DFT results

Task: estimate the DFT (r2SCAN) result for PdCu2Sn intermetallic (P-6m2).
Answer: average DOS within approximately ±0.2 eV of the Fermi level 0.437 states/eV per atom and average vF 7.858 10⁵ m/s